Simulation summary

DFT-r2SCAN run on InGaZnO4 in a low-density amorphous state at 5.24 g/cm³, Ga atom (bonded to 4 O; 3.28 Å from the defect) at interstitial H (charge -1; as H on metal; nearest metals In at 1.8 Å, Zn at 2.7 Å, Zn at 2.7 Å, Ga at 2.9 Å and Ga at 3.3 Å) (remark: not checked against measurements; a learned potential made the glass; usually not the lowest form at this charge; without the cell's charged background, about 0.2 eV higher per unit of positive charge; with the core hole its sign may differ) finished: ΔE_B(Ga 1s, initial state) with respect to the pristine-film Ga average = 0.15 eV, initial-state Ga 1s core-level shift (CLS) from the same atom's binding energy in the pristine structure = -0.27 eV
LAK on r²SCAN geometries run on a-In–Ga–Zn–O with cation ratio In:Ga:Zn = 3:2:1, In atom (neighbours O at 2.08, 2.09, 2.13, 2.33 and 2.49 Å; nearest metal In at 3.18 Å; 2.14 Å from the defect) with the most spin in its sphere at an O vacancy (charge +1; the missing O was bonded to 3 In; nearest metals In at 2.1 Å, In at 2.4 Å, In at 3.2 Å, In at 3.3 Å and Ga at 3.5 Å) (remark: not checked against measurements; a learned potential made the glass; it may ionize in a larger cell; the isotropic part lacks core polarization; this form is never the stable one in HSE06) finished: isotropic hyperfine interaction with the indium-115 nucleus = 2256 MHz, ¹¹⁵In hyperfine interaction along the principal axis of weakest coupling = 2207 MHz, ¹¹⁵In A-tensor principal value (middle by absolute value) = 2209 MHz, principal value of A(¹¹⁵In) with the largest magnitude = 2352 MHz
transition-state theory on optB88-vdW//r²SCAN+rVV10 run on bare TiN(100) slab, reaction Mo(NtBu)2(NMe2)2 → Mo(NtBu)2(NMe2)* + NMe2* (Mo(NtBu)2(NMe2)2 = bis(tert-butylimido)bis(dimethylamido)molybdenum) at a full inhibitor layer of trimethoxy(propyl)silane (bound by Si(nPr)(OMe)3 → SiC5H13O2* + CH3O*; 1.7 per nm²), at a gas pressure of 10 Pa, in a 1.78 nm² simulation cell (remark: not checked against measurements; its electronic state is in doubt; with estimated vibrations) finished: log10(k/s⁻¹) from the adsorbed state at 250 °C = -12.0
DFT-PBEsol run on Si at the (10-13)[1-210] symmetric tilt grain boundary in hcp Ru, 1.5 solute atoms per nm² (remark: the same calculation in r2SCAN missed its lab check) finished: segregation energy at the most stable site, relative to the most stable site in bulk Ru (negative = bound) = -0.72 eV